First-principles data

Within PBE0-D3(BJ), gaseous GeF4(AsH3) is found to have a Ge-F distance (centre to ligand) of 1.691 Å, a Ge-As distance (centre to ligand) of 3.521 Å, an intrinsic atomic orbital charge on the central Ge of 2.01 e and a Bader charge on the central Ge of 2.72 e.
gaseous GeF2I2⁻ (doublet, anion of: difluorodiiodogermane) was studied in ωB97X-D3(BJ), where its Ge-F distance (center to ligand) equals 1.769 Å, its Ge-I distance (center to ligand) equals 2.717 Å, its F-Ge-F angle equals 99 degrees, its F-Ge-I angle equals 100 degrees and its I-Ge-I angle equals 149 degrees.
gaseous GeF was studied in PBE0-D3(BJ), where its Ge-F distance (centre to ligand) equals 1.752 Å, its intrinsic atomic orbital charge on the central Ge equals 0.54 e and its Bader charge on the central Ge equals 0.73 e.
Within ωB97X-D3(BJ), gaseous GeFCl2⁺ (singlet, cation of: dichlorofluorogermyl radical) is found to have a Ge-F distance of 1.671 Å, a Ge-Cl distance (center to ligand) of 2.026 Å, a Cl-Ge-Cl angle of 126 degrees and a Cl-Ge-F angle of 117 degrees.
Within ωB97X-D3(BJ), gaseous GeF2(NH2)⁺ (singlet, cation of: amidodifluorogermanium) is found to have a Ge-F distance (center to ligand) of 1.665 Å, a Ge-N distance of 1.714 Å, a F-Ge-F angle of 115 degrees and a F-Ge-N angle of 123 degrees.
Within ωB97X-D3(BJ), gaseous GeF2Br (name: bromodifluorogermyl radical) is found to have a Ge-F distance (center to ligand) of 1.730 Å, a Ge-Br distance of 2.289 Å, a Br-Ge-F angle of 109 degrees and a F-Ge-F angle of 104 degrees.
Within ωB97X-D3(BJ), gaseous GeF3Br (name: bromotrifluorogermane) is found to have a Ge-F distance (center to ligand) of 1.704 Å, a Ge-Br distance of 2.229 Å, a Br-Ge-F angle of 112 degrees and a F-Ge-F angle of 107 degrees.
gaseous GeF2⁺ (doublet, cation of: difluorogermylene) was studied in ωB97X-D3(BJ), where its Ge-F distance (center to ligand) equals 1.679 Å and its F-Ge-F angle equals 117 degrees.
Within B3LYP-D4/C-PCM, the first transition state in the aqueous cleavage of the Ge-F bond of Ge(OH)3-F by water (3 further explicit waters, in pure water, associative path; at this point: Ge-O forms) is found to have a Ge-F distance (bond to the leaving group) of 1.769 Å, a magnitude of the imaginary frequency of 91 cm-1, a Ge-O distance (forming bond) of 2.819 Å and an angle between the forming bond and the bond to the leaving group of 170 degrees.
Within ωB97X-D3(BJ), gaseous GeFBr (name: bromofluorogermylene) is found to have a Ge-F distance of 1.750 Å, a Ge-Br distance of 2.325 Å and a Br-Ge-F angle of 98 degrees.
Within B3LYP-D4/C-PCM, the first transition state in the aqueous cleavage of the Ge-F bond of [GeF4-F]⁻ by water (3 further explicit waters, in pure water, associative path; at this point: Ge-O forms) is found to have a Ge-F distance (bond to the leaving group) of 1.768 Å, a magnitude of the imaginary frequency of 56 cm-1, a Ge-O distance (forming bond) of 3.286 Å and an angle between the forming bond and the bond to the leaving group of 67 degrees.
gaseous GeF4(CO) was studied in PBE0-D3(BJ), where its Ge-F distance (centre to ligand) equals 1.687 Å, its Ge-C distance (centre to ligand) equals 3.177 Å, its intrinsic atomic orbital charge on the central Ge equals 2.02 e and its Bader charge on the central Ge equals 2.73 e.